Relaxed structures from a DFT study of the step MoOCl4 → MoOCl3* + Cl* on bare Ir(111)

They can include metastable forms, forms that only their symmetry keeps from distorting, and reference structures, such as a clean host or a free molecule. Many lattices were held, and may come from another functional. Learned potentials proposed many of the starting structures, and made any amorphous part.

A slab (4 Cl, 64 Ir, 1 Mo and 1 O atoms), relaxed in r2SCAN+rVV10 with the first 32 atoms held:
70
Lattice="10.8437 0 0 -5.4218 9.3909 0 0 0 21" pbc="T T F"
Ir 0 1.565 4.75
Ir 2.711 1.565 4.75
Ir 5.422 1.565 4.75
Ir 8.133 1.565 4.75
Ir -1.356 3.913 4.75
Ir 1.356 3.913 4.75
Ir 4.066 3.913 4.75
Ir 6.777 3.913 4.75
Ir -2.711 6.261 4.75
Ir 0 6.261 4.75
Ir 2.711 6.261 4.75
Ir 5.422 6.261 4.75
Ir -4.066 8.608 4.75
Ir -1.356 8.608 4.75
Ir 1.356 8.608 4.75
Ir 4.066 8.608 4.75
Ir 1.356 0.783 6.964
Ir 4.066 0.783 6.964
Ir 6.777 0.783 6.964
Ir 9.488 0.783 6.964
Ir 0 3.13 6.964
Ir 2.711 3.13 6.964
Ir 5.422 3.13 6.964
Ir 8.133 3.13 6.964
Ir -1.356 5.478 6.964
Ir 1.356 5.478 6.964
Ir 4.066 5.478 6.964
Ir 6.777 5.478 6.964
Ir -2.711 7.826 6.964
Ir 0 7.826 6.964
Ir 2.711 7.826 6.964
Ir 5.422 7.826 6.964
Ir 0.007 0.006 9.141
Ir 2.717 0.004 9.148
Ir 4.071 2.348 9.143
Ir 6.787 2.348 9.148
Ir 1.356 2.359 9.145
Ir -4.062 7.038 9.139
Ir 2.716 9.387 9.142
Ir 5.431 0.017 9.177
Ir -1.348 2.353 9.162
Ir -0.001 4.689 9.193
Ir 2.723 4.679 9.191
Ir 5.423 4.691 9.153
Ir 8.143 4.676 9.212
Ir -1.339 7.031 9.158
Ir 1.361 7.026 9.192
Ir 4.055 7.03 9.163
Ir 0.016 1.531 11.325
Ir 2.687 1.54 11.334
Ir 8.151 1.529 11.317
Ir 4.057 3.907 11.338
Ir 6.797 3.932 11.348
Ir -2.747 6.299 11.33
Ir 5.442 6.301 11.323
Ir -4.069 8.61 11.333
Ir -1.374 8.627 11.326
Ir 1.366 8.634 11.332
Ir 4.076 8.622 11.329
Ir 5.427 1.518 11.361
Ir 1.397 3.848 11.45
Ir -0.045 6.335 11.393
Ir 2.744 6.287 11.404
Ir -1.38 3.904 11.476
Cl 5.419 3.127 13.277
O -0.112 6.262 13.458
Mo 0.636 4.665 13.58
Cl 2.76 5.989 13.789
Cl -1.462 3.57 13.871
Cl 1.442 3.529 15.394

A slab (4 Cl, 64 Ir, 1 Mo and 1 O atoms), relaxed in rev-vdW-DF2 with the first 32 atoms held:
70
Lattice="10.8437 0 0 -5.4218 9.3909 0 0 0 21" pbc="T T F"
Ir 0 1.565 4.75
Ir 2.711 1.565 4.75
Ir 5.422 1.565 4.75
Ir 8.133 1.565 4.75
Ir -1.356 3.913 4.75
Ir 1.356 3.913 4.75
Ir 4.066 3.913 4.75
Ir 6.777 3.913 4.75
Ir -2.711 6.261 4.75
Ir 0 6.261 4.75
Ir 2.711 6.261 4.75
Ir 5.422 6.261 4.75
Ir -4.066 8.608 4.75
Ir -1.356 8.608 4.75
Ir 1.356 8.608 4.75
Ir 4.066 8.608 4.75
Ir 1.356 0.783 6.964
Ir 4.066 0.783 6.964
Ir 6.777 0.783 6.964
Ir 9.488 0.783 6.964
Ir 0 3.13 6.964
Ir 2.711 3.13 6.964
Ir 5.422 3.13 6.964
Ir 8.133 3.13 6.964
Ir -1.356 5.478 6.964
Ir 1.356 5.478 6.964
Ir 4.066 5.478 6.964
Ir 6.777 5.478 6.964
Ir -2.711 7.826 6.964
Ir 0 7.826 6.964
Ir 2.711 7.826 6.964
Ir 5.422 7.826 6.964
Ir 0.006 0.005 9.157
Ir 2.715 0.003 9.162
Ir 5.429 0.016 9.192
Ir 4.071 2.348 9.159
Ir 6.785 2.349 9.164
Ir -1.349 2.354 9.177
Ir 1.355 2.358 9.158
Ir -2.702 4.678 9.225
Ir -0.002 4.689 9.208
Ir 2.721 4.681 9.206
Ir 5.422 4.693 9.168
Ir -4.062 7.04 9.154
Ir -1.34 7.032 9.173
Ir 1.359 7.027 9.208
Ir 4.054 7.032 9.178
Ir 2.715 9.388 9.157
Ir 8.148 1.534 11.345
Ir 0.013 1.534 11.355
Ir 2.687 1.544 11.361
Ir 5.425 1.521 11.387
Ir 4.055 3.91 11.366
Ir 6.797 3.932 11.373
Ir -2.746 6.298 11.359
Ir -0.042 6.334 11.426
Ir 2.739 6.286 11.43
Ir 5.44 6.297 11.351
Ir -4.071 8.611 11.363
Ir -1.375 8.628 11.355
Ir 1.366 8.634 11.361
Ir 4.074 8.621 11.359
Ir -1.376 3.907 11.509
Ir 1.394 3.851 11.463
Cl 5.409 3.129 13.324
O -0.147 6.278 13.502
Mo 0.596 4.664 13.614
Cl 2.735 5.975 13.822
Cl -1.5 3.561 13.913
Cl 1.422 3.504 15.411

A slab (4 Cl, 64 Ir, 1 Mo and 1 O atoms), relaxed in PBEsol with the first 32 atoms held:
70
Lattice="10.8437 0 0 -5.4218 9.3909 0 0 0 21" pbc="T T F"
Ir 0 1.565 4.75
Ir 2.711 1.565 4.75
Ir 5.422 1.565 4.75
Ir 8.133 1.565 4.75
Ir -1.356 3.913 4.75
Ir 1.356 3.913 4.75
Ir 4.066 3.913 4.75
Ir 6.777 3.913 4.75
Ir -2.711 6.261 4.75
Ir 0 6.261 4.75
Ir 2.711 6.261 4.75
Ir 5.422 6.261 4.75
Ir -4.066 8.608 4.75
Ir -1.356 8.608 4.75
Ir 1.356 8.608 4.75
Ir 4.066 8.608 4.75
Ir 1.356 0.783 6.964
Ir 4.066 0.783 6.964
Ir 6.777 0.783 6.964
Ir 9.488 0.783 6.964
Ir 0 3.13 6.964
Ir 2.711 3.13 6.964
Ir 5.422 3.13 6.964
Ir 8.133 3.13 6.964
Ir -1.356 5.478 6.964
Ir 1.356 5.478 6.964
Ir 4.066 5.478 6.964
Ir 6.777 5.478 6.964
Ir -2.711 7.826 6.964
Ir 0 7.826 6.964
Ir 2.711 7.826 6.964
Ir 5.422 7.826 6.964
Ir 0.005 0.005 9.128
Ir 2.715 0.004 9.132
Ir 4.072 2.349 9.132
Ir 6.785 2.349 9.138
Ir 1.355 2.357 9.129
Ir 5.422 4.691 9.141
Ir -4.063 7.039 9.125
Ir -1.339 7.031 9.145
Ir 2.715 9.388 9.129
Ir 5.429 0.016 9.16
Ir -1.349 2.356 9.151
Ir -2.7 4.677 9.194
Ir -0.002 4.689 9.179
Ir 2.723 4.682 9.176
Ir 1.358 7.026 9.179
Ir 4.051 7.029 9.15
Ir 0.016 1.529 11.301
Ir 2.685 1.541 11.306
Ir 5.427 1.518 11.335
Ir 8.151 1.53 11.294
Ir 4.055 3.909 11.316
Ir 6.798 3.934 11.325
Ir -2.749 6.301 11.303
Ir 5.441 6.3 11.298
Ir -4.07 8.61 11.305
Ir -1.378 8.631 11.298
Ir 1.367 8.636 11.304
Ir 4.074 8.621 11.303
Ir 1.397 3.846 11.399
Ir -0.045 6.342 11.372
Ir 2.739 6.285 11.381
Ir -1.374 3.905 11.454
Cl 5.418 3.124 13.204
O -0.155 6.285 13.416
Mo 0.586 4.68 13.533
Cl 2.708 5.959 13.737
Cl -1.479 3.567 13.818
Cl 1.362 3.607 15.388
